formula & space group & system & functional & result \\
\hline
RbZn$_2$BO$_3$Cl$_2$ & R32 & zinc-site cadmium (Cd$_{\mathrm{Zn}}$), 12.5% Cd & HSE06 hybrid DFT & lattice constant a 5.005 Å; lattice constant c 28.05 Å; mean distance from the doped site to its 3 nearest neighbours 2.157 Å; change in volume per atom 1.968 % \\
chalcopyrite AgGaTe$_2$ & - & silver-site yttrium (Y$_{\mathrm{Ag}}$), 1 in 8 & r2SCAN meta-GGA & lattice constant a 6.401 Å; lattice constant c 12.40 Å; mean distance from the doped site to its 4 nearest neighbours 2.942 Å; change in volume per atom 3.581 % \\
CoNi$_4$O$_8$ & C2/m & nickel-site palladium (Pd$_{\mathrm{Ni}}$) (site 3 of 3), 1 in 8 & r2SCAN meta-GGA & lattice constant a 9.825 Å; lattice constant b 5.695 Å; lattice constant c 5.685 Å; mean distance from the doped site to its 6 nearest neighbours 1.983 Å; change in volume per atom 2.364 % \\
Ge$_{13}$Si & R3 & germanium-site phosphorus (P$_{\mathrm{Ge}}$) (site 5 of 5), 1 in 52 & r2SCAN meta-GGA & lattice constant a 10.59 Å; lattice constant c 9.806 Å; mean distance from the doped site to its 4 nearest neighbours 2.414 Å; change in volume per atom 0.303 % \\